La3AsS3 (P21/m, No. 11), +1.6% [001] uniaxial strain | r2SCAN meta-GGA | cell volume per atom 29.4 A^3/atom
Cs2MnCl5Br (I4mm, No. 107), 120° spin spiral | HSE12s | calculated band-gap energy 1.84 eV